Computed values

## Al₂AsSb (P4̄m2, no. 115), (001)-plane biaxial strain: +1%
PBEsol on HSE06 bands+SOC results
remark: doubtful
300 K hole mobility μ_p, avg. over crystal directions: 307.5 cm²/(V s)
mean mobility of holes parallel to the strained plane at 300 K: 320.2 cm²/(V s)
hole mobility μ_h normal to the plane of strain at 300 K: 282.1 cm²/(V s)

## zinc blende hafnium(IV) carbide (F4̄3m, no. 216)
PBEsol on HSE06 bands+SOC results
remark: doubtful
300 K hole mobility μ_p, avg. over crystal directions: 146.9 cm²/(V s)